When tetragonal Al1 Be2 Li1 S4 (space group I-4, #82) is calculated with time-dependent LDA, the TDDFT principal electron energy-loss peak position is 19.4 eV.

We ran r²SCAN+rVV10 with independent particles and r²SCAN+rVV10's gap, where absorption reaches 1 per μm on tetragonal tungsten tetrabromide oxide (WOBr4) (space group I4, #79) and found that its optical absorption edge taken at α = 1 μm⁻¹ is 1.28 eV.

We ran r²SCAN on cubic Ba3 F12 Li4 Sr1 (space group Im-3m, #229) and found that its magnetic moment per atom is 0.00 μB per atom.

We ran r²SCAN+rVV10 on KLi2AlF6 (space group Imm2) and found that its total (electronic + ionic) dielectric constant is 5.5.